Q: What does r2SCAN give for L21 Cu2ZnAl (Fm-3m)?
A: The bulk resistivity at room temperature is 4.2 μΩ-cm.

Task: estimate the PBEsol result for BaSrGa2Sn2 (P4mm).
Answer: bulk resistivity at room temperature 71.0 μΩ-cm

Q: What does r2SCAN give for VWN (Imma)?
A: The bulk resistivity at room temperature is 35.7 μΩ-cm.

Task: estimate the PBEsol result for Al3Mo4 (P6/mmm, hexagonal) (in the unit cell of Nb4Al3) (remark: doubtful).
Answer: bulk resistivity at room temperature 148.8 μΩ-cm

Task: estimate the PBEsol result for Mo5W (Cmmm, orthorhombic).
Answer: bulk resistivity at room temperature 5.8 μΩ-cm

Q: What does PBEsol give for Al6CuIr2 (P-3m1, trigonal)?
A: The bulk resistivity at room temperature is 13.6 μΩ-cm.

Task: estimate the r2SCAN result for HfK2NbO6 (Fm-3m, cubic) (remark: doubtful).
Answer: bulk resistivity at room temperature 43.5 μΩ-cm

Q: What does r2SCAN give for Ag2Ni3Sn2 (R-3m)?
A: The bulk resistivity at room temperature is 13.3 μΩ-cm.

Q: What does PBEsol give for HfP2Sr (R-3m, rhombohedral)?
A: The bulk resistivity at room temperature is 32.0 μΩ-cm.

Q: What does r2SCAN give for N6Nb5Ta (P-6m2, hexagonal)?
A: The bulk resistivity at room temperature is 21.4 μΩ-cm.

Q: What does r2SCAN give for β-LiAl (Fd-3m) (+2.25% biaxial strain in the (110) plane) (remark: doubtful: two programs disagree under PBEsol)?
A: The bulk resistivity at room temperature is 38.3 μΩ-cm.
In experiments on unstrained LiAl (NaTl type, Fd-3m), the resistivity is 10 μΩ cm (approximate value).

Task: estimate the r2SCAN result for NbNiSi (I4/mmm, tetragonal).
Answer: bulk resistivity at room temperature 27.8 μΩ-cm

Q: What does PBEsol give for IrSi2Ti2 (Immm, orthorhombic)?
A: The bulk resistivity at room temperature is 46.1 μΩ-cm.

Q: What does r2SCAN give for CN2Ti4 (I4/mmm, tetragonal)?
A: The bulk resistivity at room temperature is 39.5 μΩ-cm.

Task: estimate the r2SCAN result for AlCMoTa (P-6m2, hexagonal).
Answer: bulk resistivity at room temperature 23.9 μΩ-cm

Task: estimate the r2SCAN result for Pt2ScSn (P63/mmc, hexagonal).
Answer: bulk resistivity at room temperature 18.7 μΩ-cm

Q: What does PBEsol give for MoSbTi (I4mm, tetragonal)?
A: The bulk resistivity at room temperature is 48.3 μΩ-cm.

Q: What does PBEsol give for AlBa2 (I4/mmm, tetragonal)?
A: The bulk resistivity at room temperature is 38.5 μΩ-cm.

Q: What does r2SCAN give for GaNbNi2 (P4/mmm, tetragonal)?
A: The bulk resistivity at room temperature is 12.9 μΩ-cm.

Task: estimate the PBEsol result for AsIn3NSb (P3m1, trigonal) (+1% strain along [1-100], no Poisson relaxation) (remark: doubtful).
Answer: bulk resistivity at room temperature 110.6 μΩ-cm

Q: What does r2SCAN give for LaS2Sc (R-3m, rhombohedral)?
A: The bulk resistivity at room temperature is 22.0 μΩ-cm.

Q: What does r2SCAN give for TaNbMoP3 (Cm)?
A: The bulk resistivity at room temperature is 23.2 μΩ-cm.

Task: estimate the PBEsol result for AuSr2Zn (Amm2, orthorhombic).
Answer: bulk resistivity at room temperature 20.4 μΩ-cm

Q: What does r2SCAN give for Ca4CuZn (P4/mmm) (on the lattice of Ca4AuZn)?
A: The bulk resistivity at room temperature is 21.0 μΩ-cm.

Task: estimate the PBEsol result for Li3Ag (Cmmm).
Answer: bulk resistivity at room temperature 10.8 μΩ-cm

Task: estimate the PBEsol result for Al2C4Nb3Ti3 (P-3m1, trigonal).
Answer: bulk resistivity at room temperature 32.0 μΩ-cm

Task: estimate the r2SCAN result for Ta2TiW5 (Pmm2, orthorhombic).
Answer: bulk resistivity at room temperature 66.6 μΩ-cm

Task: estimate the r2SCAN result for CInTaTi (P63mc, hexagonal).
Answer: bulk resistivity at room temperature 23.7 μΩ-cm

Task: estimate the r2SCAN result for Cu2Ni3Sn2 (R-3m, rhombohedral) (in the unit cell of Au2Ni3Sn2).
Answer: bulk resistivity at room temperature 20.5 μΩ-cm

Task: estimate the r2SCAN result for CuNi2Si (P4/mmm, tetragonal).
Answer: bulk resistivity at room temperature 10.4 μΩ-cm

Q: What does PBEsol give for BaSiZn (P63/mmc, hexagonal)?
A: The bulk resistivity at room temperature is 68.8 μΩ-cm.

Q: What does PBEsol give for Mo4NbTaW2 (P4/mmm, tetragonal)?
A: The bulk resistivity at room temperature is 5.4 μΩ-cm.